Calculated properties

formula; symmetry; case; functional; remark; highest Γ-point phonon frequency [cm^-1]; observed
AuCo₃Ca₂; R3̄m; -; DFT (PBEsol); without LO-TO splitting; 242; -
Cu₂CoMo; P4/mmm; -; MACE-MPA-0 (machine-learned potential); without LO-TO splitting; 238; -
Zn₅In₂; R3̄m; -; PET-OMAD-S (machine-learned potential); without LO-TO splitting; 189; -
Co₂Ru₂NbTi; Imm2; -; DFT (PBEsol); without LO-TO splitting; 354; -
BaPb2Ta2O8; R3m; -; DFT (PBEsol); without LO-TO splitting; 894; -
Sc₆Mg₂O; Fm3̄m; -; BEEF-vdW; without LO-TO splitting; 339; -
CrV₁₅; Cmmm; -; PET-OMat-S (machine-learned potential); without LO-TO splitting; 268; -
Ge₅C₃; P4̄3m; -; PET-OMat-S (machine-learned potential); without LO-TO splitting; 596; -
Sr2Ti2Sb2OF2; I4/mmm; -; r2SCAN meta-GGA; without LO-TO splitting; 471; -
Fe₄MnV; F4̄3m; -; PET-OMat-S (machine-learned potential); without LO-TO splitting; 401; -
AlFe₆Si; P6̄m2; -; PET-OMat-S (machine-learned potential); without LO-TO splitting; 373; -
AuCr₃; Cmmm; -; DFT (PBEsol); "not the ground state; doubtful; without LO-TO splitting"; 300; -
AgSbF4; P4/mmm; -; DFT (PBEsol); without LO-TO splitting; 365; -
Ni₈RhTi₂; C2/m; -; MACE-MPA-0 (machine-learned potential); without LO-TO splitting; 239; -
MoNa₂F₆; P3̄1m; -; PET-OMat-S (machine-learned potential); without LO-TO splitting; 559; -
ordered Hf₃Zr₀.₅Ti₀.₅As; P4/mmm; -; SevenNet-l3i5 (machine-learned potential); without LO-TO splitting; 266; -
SiP₂O₇ (silicon pyrophosphate); P6₃/m; -2% (0001) biaxial strain; DFT (PBEsol); without LO-TO splitting; 1264; unstrained SiP2O7 (cubic, Pa-3): highest zone-centre phonon = 1234 cm⁻¹ (polycrystal, Ag mode, Raman spectroscopy)
Al5Sb3Te3; Pmm2; -; PET-OMat-S+D3(BJ) (machine-learned potential); without LO-TO splitting; 355; -
IrHf₂Si₂; C2/m; -; MACE-MPA-0 (machine-learned potential); without LO-TO splitting; 446; -
Al₂Ir₃Mn; P3̄m1; -; DFT (PBEsol); without LO-TO splitting; 335; -
Pb₂Hf₂C; R3̄m; -; HSE06 hybrid DFT; without LO-TO splitting; 595; -
GaNi₂Eu; P6₃/mmc; -; DFT (PBEsol); without LO-TO splitting; 268; -
In₃WMo₂O₁₂; C2/m; -; SevenNet-l3i5 (machine-learned potential); without LO-TO splitting; 762; -
Cs2RbCd12As9; Cmmm; -; PET-MAD-S 1.6 (machine-learned potential); without LO-TO splitting; 190; -